## SnGeSeTe (112̄0) (No. 160), film thickness 19.1 Å
GGA-PBEsol results
valence band maximum below the vacuum level: 4.70 eV

## CoNaCs₂F₆ (No. 166)
GGA-PBEsol results
net spin moment: 0.40 μ_B/atom

## rock salt SiC, Al_Si center, 12.5% Al doping
GGA-PBE results
density of states within about 0.4 eV of the Fermi energy: 0.200 states/eV per atom

## polar orthorhombic ZrO₂ (100), film thickness 5.3 Å
GGA-PBE results
valence band maximum below the vacuum level: 7.38 eV

## GeSi₂ (No. 164), biaxial ε_∥ = -1.2% in (0001) ∥ {111}_cubic
GGA-PBEsol results
calculated largest gap near E_F: 0.214 eV
calculated gap between the highest occupied and lowest unoccupied levels: 0.214 eV

## AgLiF₂ (No. 122)
GGA-PBE results
calculated electronic band gap: 1.33 eV

## AgP₂VSe₆ (No. 5), atomically thin sheet, number of layers: 1
GGA-PBE results
valence band maximum below the vacuum level: 4.94 eV

## SnTiSr₂O₆ (100) (No. 87), film thickness 11.2 Å
GGA-PBEsol results
calculated electronic band gap: 2.72 eV

## Au₂Cu (001) (No. 15), film thickness 6.8 Å
DFT-LDA results
remark: doubtful: it includes the strain energy of another functional's geometry
surface energy per unit area: 1.55 J m-2

## MgSiAs2 (R-3m)
GGA-PBEsol results
density of states within about 0.4 eV of the Fermi energy: 0.390 states/eV per atom

## CoCuSi2 (Pmc21)
GGA-PBEsol results
E_f: -0.33 eV atom⁻¹

## Zn₂SrBaO₂S₂ (010) (No. 38), film thickness 9.6 Å
r²SCAN results
surface energy per unit area: 0.82 J m-2

## rock salt InP (001) (No. 225), film thickness 13.6 Å
GGA-PBE results
density of states within about 0.2 eV of the Fermi energy: 0.572 states/eV per atom

## tetragonal WSi2 (I4/mmm)
PW91 results
density of states within about 0.2 eV of the Fermi energy: 0.084 states/eV per atom

## C₃Si₅ (112̄0) (No. 160), film thickness 7.9 Å
non-SCC DFTB (tight binding) results
surface energy per unit area: 1.35 J m-2

## Co₂B (No. 140)
optB88-vdW results
remark: doubtful: it includes the strain energy of another functional's geometry
E_f: -0.23 eV atom⁻¹